{"compound": "a-InGaZnO4 (low density, 5.53 g/cc)", "system": "O atom (bonded to 1 Ga and 2 Zn; 3.55 Å from the defect) at interstitial H (charge -1; as a hydroxyl; nearest metals Zn at 2.4 Å, In at 2.5 Å, In at 2.5 Å, In at 2.6 Å and Ga at 2.9 Å)", "method": "r²SCAN", "remark": "such values missed their lab check; a learned potential made the glass; it may ionize in a larger cell; metals trap two of the electrons, and in HSE06 such forms are almost never as stable as charge +1", "nuclear quadrupole coupling constant C_Q of ¹⁷O [MHz]": 5.46, "asymmetry parameter of the nuclear quadrupole interaction": 0.17}